At the r2SCAN level, the (110) surface of ScZr5Zn4 (space group P4/mmm) (4.6 Å film) shows a surface energy of 1.66 J/m2.
At the HISS+SOC level, the (010) surface plane of La3Al4Ge2 (lanthanum aluminum germanide) (space group C2/m) (slab thickness = 8.6 Å) (remark: doubtful: it includes the strain energy of another functional's geometry) shows a surface energy of 1.24 J/m2.
At the r2SCAN level, the (110) surface of Sr2PtH6 (space group Cmce) (10.2 Å film) shows a surface energy of 0.65 J/m2.
At the r2SCAN level, the (110) surface of ThSe (space group Pm-3m) (20.4 Å film) shows a surface energy of 1.10 J/m2.
At the r2SCAN+rVV10 level, the (100) surface of HfSbTe (space group Immm) (7.7 Å film) (remark: doubtful: it includes the strain energy of another functional's geometry) shows a surface energy of 1.29 J/m2.
At the HSEsol level, the (110) surface plane of Nb4VC5 (niobium vanadium carbide) (space group C2/m) (slab thickness = 11.8 Å) (remark: doubtful: it includes the strain energy of another functional's geometry) shows a surface energy of 3.39 J/m2.
According to PBEsol+D3, an As1 Br6 K1 Li2(11-20) slab (space group R-3) (slab thickness = 13.4 Å) (remark: doubtful: it includes the strain energy of another functional's geometry) has a surface energy of 0.31 J/m2.
According to r2SCAN, the (110) surface of LaPt3Al2 (space group Cmcm) (6.3 Å film) has a surface energy of 1.56 J/m2.
At the r2SCAN level, the (10-10) surface plane of Y-Rh-Ga-Al compound YRh4Ga2Al (space group R-3m) (slab thickness = 3.7 Å) shows a surface energy of 1.83 J/m2.
According to PBEsol+SOC, the (10-11) surface of Co7Pt6 (space group R-3m) (4.0 Å film) (remark: doubtful: it includes the strain energy of another functional's geometry) has a surface energy of 2.17 J/m2.
At the PET-MAD-S 1.6 (machine-learned potential) level, the (11-20) surface plane of BaPdP (barium palladium phosphide) (space group P-6m2) (slab thickness = 8.3 Å) shows a surface energy of 0.88 J/m2.
According to AM05, the (100) surface of Mg6AuGa (space group I4/mmm) (9.8 Å film) (remark: doubtful: it includes the strain energy of another functional's geometry) has a surface energy of 0.78 J/m2.
According to PBEsol, the (10-10) surface of Ti5Ta (space group P-62m) (13.0 Å film) has a surface energy of 2.03 J/m2.
At the r2SCAN+rVV10 level, a Ca1 N1 Ni1 P1(100) slab (space group P4/nmm) (slab thickness = 10.9 Å) shows a surface energy of 1.62 J/m2.
At the PBEsol level, the (001) surface plane of YAgSnTe3 (yttrium silver tin telluride) (space group P21/m) (slab thickness = 9.4 Å) shows a surface energy of 0.33 J/m2.
According to HSE12s+SOC, the (110) surface of Ti2RuAu (space group P4/mmm) (10.7 Å film) (remark: doubtful: it includes the strain energy of another functional's geometry) has a surface energy of 1.88 J/m2.